DFT results

| crystal | symmetry | system | functional | remark | result |
|---|---|---|---|---|---|
| monoclinic PdAu2Zn6 | C2/m | (100) surface plane, film thickness 4.2 Å | r2SCAN meta-GGA | - | DOS within ~0.2 eV of EF 0.396 states/eV per atom |
| tetragonal ZrAu | P4/mmm | (110) surface plane, film thickness 10.7 Å | DFT-LDA | - | DOS within ~0.2 eV of EF 1.253 states/eV per atom |
| Ta4W5 | P-3m1 | - | r2SCAN meta-GGA | - | DOS within ~0.2 eV of EF 0.655 states/eV per atom |
| cubic SrCaAuAg | F-43m | - | r2SCAN meta-GGA | - | DOS within ~0.2 eV of EF 0.682 states/eV per atom; ⟨vF⟩ 6.426 10⁵ m/s; GH 16.06 GPa; Hill Young's modulus EH 42.74 GPa; elastic constant C11 64.30 GPa; elastic constant C12 30.94 GPa |
| Zr4N5 | - | (100) film, about 11 Å thick, with O for the outermost N | DFT (PBEsol) | - | DOS within ~0.2 eV of EF 0.216 states/eV per atom |
| tetragonal IrCo8 | I4/mmm | (001) surface plane, film thickness 5.3 Å | r2SCAN meta-GGA | - | DOS within ~0.2 eV of EF 0.659 states/eV per atom; near-EF spin polarization -64.63 %; largest local magnetic moment (spin contribution) 2.089 Bohr magnetons |
| Rh8Sn | I4/mmm | (100) surface, 8.1 Å film | r²SCAN+SOC | - | DOS within ~0.2 eV of EF 1.650 states/eV per atom |
| Ru3CoAl4 | I4/mmm | - | DFT (PBEsol) | - | DOS within ~0.2 eV of EF 0.661 states/eV per atom |
| orthorhombic Si2Te | Cmcm | - | r²SCAN+rVV10 | - | DOS within ~0.2 eV of EF 0.085 states/eV per atom |
| Ti2NbGe6 | - | (001) surface slab, thickness ≈ 14 Å, indexed as {0001} in the underlying hexagonal cell, Mo substituted for the outermost Ti | HISS | - | DOS within ~0.2 eV of EF 0.404 states/eV per atom |
| BaPdAs | P-6m2 | (11-20) surface, 8.6 Å film | r2SCAN meta-GGA | - | DOS within ~0.2 eV of EF 0.701 states/eV per atom |
| tetragonal MgMo2Si2 | P4/mbm | (100) surface plane, film thickness 13.2 Å | HSE06 hybrid DFT | - | DOS within ~0.2 eV of EF 0.368 states/eV per atom |
| monoclinic Ba5Mg4In4 | C2/m | (101) surface plane, film thickness 14.1 Å | HSE06 hybrid DFT | - | DOS within ~0.2 eV of EF 0.722 states/eV per atom |
| Ga2AsSb | P21 | (100) surface, 11.4 Å film | WC | - | DOS within ~0.2 eV of EF 0.230 states/eV per atom |
| monoclinic ZrTiN2 | C2/m | (010) surface plane, film thickness 7.8 Å | r2SCAN meta-GGA | - | DOS within ~0.2 eV of EF 0.506 states/eV per atom |
| ScNb2O6 | P21/c | (001) surface, 5.7 Å film | HSE06 hybrid DFT | - | DOS within ~0.2 eV of EF 0.176 states/eV per atom |
| tetragonal Mo5Ir4Rh | P4/mmm | (110) surface plane, film thickness 7.7 Å | HSE06 hybrid DFT | - | DOS within ~0.2 eV of EF 0.709 states/eV per atom |
| tetragonal Hf3Mn2Pd | P4/mmm | (110) surface plane, film thickness 9.0 Å | r2SCAN meta-GGA | - | DOS within ~0.2 eV of EF 0.714 states/eV per atom; near-EF spin polarization -10.50 % |
| Mg2Sc2Zr | - | (001) surface slab, ~11 Å thick, indexed on the ordered crystal's axes, outermost Mg replaced by Ag | vdW-DF-cx | - | DOS within ~0.2 eV of EF 0.867 states/eV per atom |
| orthorhombic Pd4Ag | Immm | (001) surface plane, film thickness 20.8 Å | HSE06 hybrid DFT | - | DOS within ~0.2 eV of EF 0.937 states/eV per atom |
| WAg | Cmme | (100) surface, 4.7 Å film | r2SCAN meta-GGA | - | DOS within ~0.2 eV of EF 0.633 states/eV per atom |
| rhombohedral Ni3Ag3Sn2 | R-3m | (11-20) surface plane, film thickness 6.5 Å | HSE06 hybrid DFT | doubtful | DOS within ~0.2 eV of EF 0.279 states/eV per atom |
| ThAu2In | Fm-3m | (110) surface, 10.0 Å film | DFT (PBEsol) | doubtful | DOS within ~0.2 eV of EF 0.592 states/eV per atom |
| orthorhombic TiCo | Cmcm | - | r2SCAN meta-GGA | - | DOS within ~0.2 eV of EF 0.457 states/eV per atom |
| W2Ga2Al7 | C2/m | (010) surface, 12.2 Å film | HSE06 hybrid DFT | - | DOS within ~0.2 eV of EF 0.398 states/eV per atom |
| tetragonal Al4Si | I4/m | (100) surface plane, film thickness 12.5 Å | HSE06 hybrid DFT | - | DOS within ~0.2 eV of EF 0.328 states/eV per atom |
| trigonal YScPd2Ga2 | P-3m1 | - | HSE06 hybrid DFT | - | DOS within ~0.2 eV of EF 0.413 states/eV per atom |
| MnAl3 | - | (100) surface slab, ~9 Å thick, outermost Al replaced by Zn | DFT (PBEsol) | - | DOS within ~0.2 eV of EF 0.518 states/eV per atom; near-EF spin polarization -14.94 %; largest local magnetic moment (spin contribution) 3.168 Bohr magnetons |
| B19 MoPt | - | (110) surface plane, film thickness 7.0 Å | HSEsol | - | DOS within ~0.2 eV of EF 0.714 states/eV per atom |
| Ti4W | P21/m | (010) surface, 6.9 Å film | DFT (PBEsol) | - | DOS within ~0.2 eV of EF 1.645 states/eV per atom |
| tetragonal V3Si2 | P4/mbm | (100) surface plane, film thickness 12.6 Å | optB86b-vdW | - | DOS within ~0.2 eV of EF 0.843 states/eV per atom |
| hexagonal YMnC2 | P6_3/mmc | (11-20) surface plane, film thickness 8.4 Å | r2SCAN meta-GGA | - | DOS within ~0.2 eV of EF 0.339 states/eV per atom; near-EF spin polarization -16.17 %; largest local magnetic moment (spin contribution) 2.829 Bohr magnetons |